r2SCAN meta-GGA predicts that PtCoSr3O6 in R-3c, rhombohedral (remark: doubtful: it includes the strain energy of another functional's geometry) has a formation enthalpy of -2.15 eV/atom. RPA@r²SCAN predicts that AlB3N4 in R3m, rhombohedral has a formation enthalpy of -1.07 eV/atom. Measurements on PbCa2 (Pnma) find a formation enthalpy of -209.2 kJ/mol (orthorhombic, 298 K). PET-OMat-S (machine-learned potential) predicts that PbCa2 in Pnma, orthorhombic has a formation enthalpy of -0.56 eV/atom. PET-OMat-S (machine-learned potential) gives Bi2InCu2 in P21/m, monoclinic a formation enthalpy of 0.12 eV/atom. TM predicts that IrRuNb2O8 in Imm2, orthorhombic has a formation enthalpy of -1.88 eV/atom. RPA@PBEsol gives Ni2Fe3Y in P6/mmm, hexagonal (remark: doubtful: it includes the strain energy of another functional's geometry) a formation enthalpy of -0.11 eV/atom. DFT-LDA gives Zn5Pd4Ru in P4/mmm, tetragonal (remark: doubtful: it includes the strain energy of another functional's geometry) a formation enthalpy of -0.41 eV/atom. r2SCAN meta-GGA predicts that Al2Fe3Si in P-3m1, trigonal has a formation enthalpy of -0.20 eV/atom. DFT-LDA gives Au2ClF3 in C2 (remark: doubtful: it includes the strain energy of another functional's geometry) a formation enthalpy of -0.74 eV/atom. r2SCAN meta-GGA gives MoHf2Se3Te3 in P3m1 (remark: doubtful: it includes the strain energy of another functional's geometry) a formation enthalpy of -0.96 eV/atom. rev-vdW-DF2 predicts that ordered Hf0.25Zr0.25Ti0.5SSe in C2/m, monoclinic has a formation enthalpy of -1.37 eV/atom. r2SCAN meta-GGA gives Nb4CrMoB4 in P4/m (remark: doubtful: it includes the strain energy of another functional's geometry) a formation enthalpy of -0.68 eV/atom. MACE-MPA-0 (machine-learned potential) gives Co3Rh3Pt2 in Pmm2 a formation enthalpy of 0.00 eV/atom. rSCAN gives AuK2Rb2Br2Cl in P2/m, monoclinic (remark: doubtful: it includes the strain energy of another functional's geometry) a formation enthalpy of -1.62 eV/atom. rVV10 predicts that AlNi4U in F-43m, cubic has a formation enthalpy of -0.37 eV/atom. MACE-MPA-0 (machine-learned potential) predicts that CuCo5MoTa in P4/mmm, tetragonal has a formation enthalpy of -0.04 eV/atom.